{"compound": "K3ScH4F2", "space_group": "P-1", "method": "DFT (LDA)", "remark": "doubtful: it includes the strain energy of another functional's geometry", "energy of formation [eV per atom]": -1.52}
{"compound": "Ni1 Rh5", "system": "(110)-oriented film, ≈8-Å-thick layer, film plane {100} in the underlying cubic frame, outermost Ni exchanged for Pt", "method": "optB88-vdW", "density of states within about 0.2 eV of the Fermi level [states/eV per atom]": 1.964}